DFT results

At the PET-OMAD-S (machine-learned potential) level, Sc at the Ta position (Sc_Ta) in Ta₃Al₂C (tantalum aluminum carbide) (space group #213) (1 out of 12) shows a substitution energy of 0.13 eV.
According to DFT (r2SCAN), NbWPd2Si2 (space group P21/m) has a lattice constant a of 6.451 Å, a lattice constant b of 3.677 Å, a lattice constant c of 7.455 Å, a density of 10.25 g/cm³, a mean distance to the nearest neighbour of 2.469 Å and a β of the conventional cell of 90.88 °.
According to hybrid DFT (HSE06), the (100) facet of AuTlS₂ (gold thallium sulfide) (space group #127) (3.7 Å slab) has an ionization potential of 5.57 eV.
At the hybrid DFT (HSE06) level, a neutral Ti-on-Co antisite defect (Ti_Co) (next to 6 Co, 2 Ru, 2 Ti and 2 W) in TiWRu₃Co₃ intermetallic (space group #99) (32-atom cell, chemical potentials of the pure elements) (remark: doubtful: it includes the strain energy of another functional's geometry) shows a defect formation energy of -0.99 eV.
According to mBEEF, In substituting for Ti in ZnTiN2 (space group Pna21) (1 in 8) (remark: doubtful: it includes the strain energy of another functional's geometry) has a substitution energy of 5.82 eV.
According to DFT-PBEsol, the (101) facet of IrPtSn₄ intermetallic (space group #123) (3.7 Å slab) has a surface energy of 0.84 J/m².
At the DFT-PBEsol level, the (101̄0) facet of Hf₆CuTe₂ (hafnium copper telluride) (space group #189) (13.0 Å slab) shows a work function of 3.77 eV.
According to MEAM (force field), Pd3Cu7 (space group C2/m) has a volume of 12.2 Å³ per atom.
At the r2SCAN+D3(BJ)-ATM level, Hg at the Zn position (Hg_Zn) in MgTiZn₂ intermetallic (space group #123) (1 out of 16) shows a density of states within about 0.4 eV of the Fermi level of 0.532 states/eV per atom.
According to TASK, the IrSiTe(100) surface (space group #14) (17.3 Å slab) has an ionization potential of 5.11 eV.
According to MACE-MPA-0 (machine-learned potential), a neutral Ni-on-Al antisite defect (Ni_Al) (next to 9 Al and 3 Ni) in NiCuAl₂ intermetallic (space group #8) (36-atom cell, chemical potentials of the pure elements) has a defect formation energy of -0.33 eV.
According to DFT (r2SCAN), the (010) facet of Pd₁₃Si₂ (palladium silicide) (space group #2) (12.0 Å slab) has a density of states within about 0.2 eV of the Fermi level of 0.676 states/eV per atom.